Calculated properties

## BiSrAsO6 (#149), -1.2% equibiaxial strain in (0001)
r2SCAN+D3(BJ) results
volume: 14 Å3/atom

## Na2CaO2 (P-3m1)
PBEsol results
Voigt–Reuss–Hill shear modulus: 41.82 GPa
E_VRH: 103.6 GPa
single-crystal elastic constant C11: 137.7 GPa
single-crystal elastic constant C12: 51.77 GPa
single-crystal elastic constant C13: 40.29 GPa

## TlPN2 (Fd-3m), on the lattice of CsPN2
r²SCAN results
wavenumber of the lowest-lying optical phonon at the Brillouin zone centre (negative if imaginary): -149.7 cm⁻¹

## AlNiPt2Co2 (#99)
PBEsol results
wavenumber of the lowest-lying optical phonon at the Brillouin zone centre (negative if imaginary): 81.45 cm⁻¹

## Ni3Na2Se4 (#69)
PBE0 results
volume: 21 Å3/atom

## NbScO4 (#12)
r²SCAN results
volume: 14 Å3/atom

## Sn2ZnMgAs4 (#82), +2% equibiaxial strain in (100)
mTASK results
computed min. direct gap: 1.054 eV

## Al2Au2Se3Te (#5)
r²SCAN results
average of the 4 shortest interatomic distances from the Au site: 2.718 angstrom